Within GGA-PBE, ordered GeS0.25Se0.75 (space group #6) (uniaxial strain ∥ [010]: +0.5%) (remark: doubtful) is found to have a hole conductivity effective mass (directional harmonic mean) of 0.570 m0.